{"compound": "monoclinic gallium(III) oxide", "system": "Gd substituting for Ga, octahedral Ga site, neutral", "method": "PBEsol (partly with r2SCAN force constants) + T-matrix", "remark": "not checked against measurements", "f_res,min from the phonon scattering phase shifts, sharp or broad resonance [THz]": 1.8}
{"compound": "4H-SiC", "space_group": "P63mc", "system": "Au on C's site, 4H polytype, hexagonal (h) C site, charge +3", "method": "PBEsol (partly with r2SCAN force constants) + T-matrix", "remark": "not checked against measurements; the defect's scattering is probably a little low; a charged defect's resonance can depend on the cell's size; from a small supercell, whose images affect the defect strongly", "f_res,min from the phonon scattering phase shifts, sharp or broad resonance [THz]": 2.1}
{"compound": "ZnInGaO4", "space_group": "R3m", "system": "Li on In's site, ordered model, charge -2", "method": "PBEsol (partly with r2SCAN force constants) + T-matrix", "remark": "not checked against measurements; the defect's scattering is probably a little low; a charged defect's resonance can depend on the cell's size; the real, disordered material conducts heat much less well; rough, as an atom is too loosely held to be harmonic", "f_res,min from the phonon scattering phase shifts, sharp or broad resonance [THz]": 3.9}
{"compound": "wurtzite aluminum nitride", "space_group": "P6_3mc, no. 186", "system": "C substituting for Al, charge +1", "method": "PBEsol (partly with r2SCAN force constants) + T-matrix", "remark": "not checked against measurements; the defect's scattering is probably a little low; a charged defect's resonance can depend on the cell's size", "f_res,min from the phonon scattering phase shifts, sharp or broad resonance [THz]": 9.4}